Simulation summary

potassium copper magnesium chloride K2Cu2MgCl6 (space group C2/m, No. 12) | r2SCAN+rVV10 | mean Bader basin volume (K) 21.7 Å³ | mean Bader basin volume (Cu) 15.2 Å³ | mean Bader basin volume (Mg) 5.5 Å³ | mean Bader basin volume (Cl) 30.6 Å³
BaY4Si3O13 (space group P63) | DFT-r2SCAN | mean Bader basin volume (Ba) 20.7 Å³ | mean Bader basin volume (Y) 12.7 Å³ | mean Bader basin volume (Si) 2.8 Å³ | mean Bader basin volume (O) 14.6 Å³
ZrCu4Ga intermetallic (space group F-43m, No. 216) | DFT-r2SCAN | mean Bader basin volume (Zr) 14.1 Å³ | mean Bader basin volume (Cu) 13.0 Å³ | mean Bader basin volume (Ga) 16.3 Å³
C2H6KO6P (space group P2_1/c, No. 14) | r2SCAN+rVV10 | mean Bader basin volume (K) 19.0 Å³ | mean Bader basin volume (H) 3.1 Å³ | mean Bader basin volume (C) 7.8 Å³ | mean Bader basin volume (P) 3.5 Å³ | mean Bader basin volume (O) 17.6 Å³
La2ZnAl3 intermetallic (space group P6_3/mmc, No. 194) | DFT-r2SCAN | mean Bader basin volume (La) 23.6 Å³ | mean Bader basin volume (Zn) 21.5 Å³ | mean Bader basin volume (Al) 21.2 Å³
Sc4MgZr intermetallic (space group C2/m, No. 12) | DFT-r2SCAN | mean Bader basin volume (Sc) 19.2 Å³ | mean Bader basin volume (Mg) 18.6 Å³ | mean Bader basin volume (Zr) 50.0 Å³
RbNaMnI4 (space group P21/m) | r2SCAN+U+rVV10 | mean Bader basin volume (Rb) 30.5 Å³ | mean Bader basin volume (Na) 11.3 Å³ | mean Bader basin volume (Mn) 15.8 Å³ | mean Bader basin volume (I) 55.4 Å³
Mg6AgZn5 intermetallic (space group Cmmm, No. 65) | DFT-r2SCAN | mean Bader basin volume (Mg) 6.4 Å³ | mean Bader basin volume (Ag) 31.0 Å³ | mean Bader basin volume (Zn) 28.1 Å³
vanadium manganese germanide V6MnGe (space group Pm-3, No. 200) | DFT-r2SCAN | mean Bader basin volume (V) 11.8 Å³ | mean Bader basin volume (Mn) 15.7 Å³ | mean Bader basin volume (Ge) 18.3 Å³
barium ytterbium silver sulfide BaYbAgS3 (space group C2/m, No. 12) | DFT-r2SCAN | mean Bader basin volume (Ag) 20.6 Å³ | mean Bader basin volume (Ba) 25.9 Å³ | mean Bader basin volume (Yb) 14.9 Å³ | mean Bader basin volume (S) 28.2 Å³
AgCu2Se2 (space group P-3m1) | r2SCAN+rVV10 | mean Bader basin volume (Ag) 17.5 Å³ | mean Bader basin volume (Cu) 13.2 Å³ | mean Bader basin volume (Se) 26.9 Å³
lithium cadmium oxide Li2CdO2 (space group P-3m1, No. 164) | DFT-r2SCAN | mean Bader basin volume (Li) 2.9 Å³ | mean Bader basin volume (Cd) 14.2 Å³ | mean Bader basin volume (O) 15.3 Å³
TlMoO2(PO4) (space group Fddd, No. 70) | DFT-r2SCAN | mean Bader basin volume (Tl) 30.2 Å³ | mean Bader basin volume (Mo) 9.1 Å³ | mean Bader basin volume (P) 2.8 Å³ | mean Bader basin volume (O) 15.0 Å³
Y2NbIr3 intermetallic (space group P6_3/mmc, No. 194) | DFT-r2SCAN | mean Bader basin volume (Y) 14.4 Å³ | mean Bader basin volume (Nb) 14.8 Å³ | mean Bader basin volume (Ir) 23.0 Å³
Hf4InSn intermetallic (space group Cmmm, No. 65) | DFT-r2SCAN | mean Bader basin volume (Hf) 19.5 Å³ | mean Bader basin volume (In) 24.8 Å³ | mean Bader basin volume (Sn) 28.0 Å³
lithium scandium hafnium sulfide LiScHfS4 (space group Imma, No. 74) | DFT-r2SCAN | mean Bader basin volume (Li) 3.7 Å³ | mean Bader basin volume (Sc) 10.1 Å³ | mean Bader basin volume (Hf) 12.2 Å³ | mean Bader basin volume (S) 30.6 Å³
Hf2Rh3In intermetallic (space group P-3m1, No. 164) | DFT-r2SCAN | mean Bader basin volume (Hf) 12.8 Å³ | mean Bader basin volume (Rh) 19.9 Å³ | mean Bader basin volume (In) 16.2 Å³
calcium rhodium indium germanide Ca2Rh4InGe3 (space group P-4m2, No. 115) | DFT-r2SCAN | mean Bader basin volume (Ca) 13.5 Å³ | mean Bader basin volume (Rh) 21.7 Å³ | mean Bader basin volume (In) 18.4 Å³ | mean Bader basin volume (Ge) 17.7 Å³
Cu2ZrSb2O4Se2 (space group I4/mmm, No. 139) | DFT-r2SCAN | mean Bader basin volume (Cu) 12.4 Å³ | mean Bader basin volume (Zr) 10.2 Å³ | mean Bader basin volume (Sb) 16.8 Å³ | mean Bader basin volume (O) 11.9 Å³ | mean Bader basin volume (Se) 23.1 Å³
TlCaP3O9 (space group P-6c2) | DFT-r2SCAN | mean Bader basin volume (Tl) 31.9 Å³ | mean Bader basin volume (Ca) 11.9 Å³ | mean Bader basin volume (P) 2.9 Å³ | mean Bader basin volume (O) 17.5 Å³
CaFeBN (space group P4/nmm, No. 129) | DFT-r2SCAN | mean Bader basin volume (Ca) 11.5 Å³ | mean Bader basin volume (Fe) 13.0 Å³ | mean Bader basin volume (B) 7.7 Å³ | mean Bader basin volume (N) 16.3 Å³
TiW7 (space group R-3m) | DFT-r2SCAN | mean Bader basin volume (Ti) 9.6 Å³ | mean Bader basin volume (W) 16.7 Å³
Zr2Rh3In2 intermetallic (space group R-3m, No. 166) | DFT-r2SCAN | mean Bader basin volume (Zr) 13.7 Å³ | mean Bader basin volume (Rh) 21.0 Å³ | mean Bader basin volume (In) 20.7 Å³
yttrium rhodium antimonide YRh6Sb4 (space group P-6m2, No. 187) | DFT-r2SCAN | mean Bader basin volume (Y) 15.8 Å³ | mean Bader basin volume (Rh) 18.0 Å³ | mean Bader basin volume (Sb) 18.7 Å³